Formula & Symmetry & System & Functional & Remark & Result \\
\hline
In2TeS2 & I4_1md, #109 & - & r2SCAN and r2SCAN+rVV10 & signs depend on the cell's orientation & EO coefficient r33 -2.11 pm/V; EO coefficient r51 -0.57 pm/V; EO coefficient r13 0.55 pm/V \\
Mg2InTaO6 & R3 & - & r2SCAN & - & spontaneous polarization 82.5 μC/cm2; upper limit of the energy barrier to polarisation reversal 86.4 meV per atom; polar double-well depth (upper bound) 49.3 meV per atom; upper limit of the intrinsic coercive field 56.5 MV/cm; energy of the nonpolar reference structure relative to the polar phase 49.3 meV per atom \\
Zn2SiTe4 & I-42m & holes & HSE06 + spin-orbit coupling & - & highest power factor normalised by the relaxation time at room temperature 8.4 ×10¹⁰ W/(m K² s); highest power factor normalised by the relaxation time at 600 K 25 ×10¹⁰ W/(m K² s); highest power factor normalised by the relaxation time at 900 K 42 ×10¹⁰ W/(m K² s) \\
FeTiF6 & P-1 & - & r2SCAN+U and HSE06 & - & wavenumber ν̃ of the most intense IR line 554 cm⁻¹; integrated intensity of the strongest infrared absorption band 1027 km/mol; total integrated IR intensity 3814 km/mol; largest ω_LO among the polar modes 718 cm⁻¹ \\
orthorhombic SiAs2 & Pbam & holes & r2SCAN + spin-orbit coupling & The undoped crystal's own electrons and holes change the coefficient by 10 μV/K or more up to 10¹⁸ per cm³ at 900 K, and the second set's often at heavier doping and lower temperature too. Those values hang on the gap, and on giving electrons and holes the same relaxation time. r2SCAN usually makes a gap too narrow. HSE06 gives these bands a gap of 1.50 eV & S at carrier concentration 1e+18 cm⁻³ and T = 900 K 613 uV/K; S at carrier concentration 1e+19 cm⁻³ and T = 900 K 428 uV/K; S at carrier concentration 1e+20 cm⁻³ and T = 900 K 242 uV/K; S at carrier concentration 1e+21 cm⁻³ and T = 900 K 92 uV/K \\
tin dibromide (SnBr2) & Pnma, #62 & - & r2SCAN+rVV10 & - & highest lattice vibrational frequency 185 cm⁻¹; highest long-wavelength LO phonon frequency ω_LO 185 cm⁻¹; average phonon frequency ⟨ω⟩ 89 cm⁻¹; Debye temperature from the mean phonon frequency 170 K; largest frequency gap in the phonon band structure 0 cm⁻¹; zero-point energy 16.5 meV per atom \\
Ba2SiP2 & P2_1/c, #14 & - & r2SCAN and r2SCAN+rVV10 & - & static relative permittivity 16 \\
PtMgSr & Pnma, #62 & - & r2SCAN & - & Sr-projected mean phonon frequency 111 cm⁻¹; Mg-projected mean phonon frequency 213 cm⁻¹; Pt-projected mean phonon frequency 72 cm⁻¹ \\
BaCuCoF6 & C2 & - & r2SCAN+U and HSE06 & - & static relative permittivity 8 \\
CuPS3 & P4_2/mnm, #136 & T/K = 300 & r2SCAN & - & phonon thermal conductivity 3.4 W/mK; κ_lat without phonon-isotope scattering 3.4 W/mK; lattice thermal conductivity including grain-boundary scattering (100 nm grains) 1.7 W/mK; lattice contribution to the thermal diffusivity 2.0 mm²/s; volumetric specific heat at constant volume 1.69 MJ/(m³ K); heat-capacity-weighted anharmonic phonon linewidth as a percentage of frequency 3.2 \\
NaHoS2 & R-3m & - & r2SCAN & - & lattice vibrational free energy at 50 K 33 meV per atom; lattice vibrational free energy at 100 K 30 meV per atom; lattice vibrational free energy at 200 K 12 meV per atom; lattice vibrational free energy at 298 K -16 meV per atom; lattice vibrational free energy at 600 K -144 meV per atom; lattice vibrational free energy at 1000 K -374 meV per atom \\
YPdAs & Pnma & - & r2SCAN & - & lattice vibrational free energy at 50 K 25 meV per atom; lattice vibrational free energy at 100 K 20 meV per atom; lattice vibrational free energy at 200 K -2 meV per atom; lattice vibrational free energy at 298 K -36 meV per atom; lattice vibrational free energy at 600 K -183 meV per atom; lattice vibrational free energy at 1000 K -438 meV per atom \\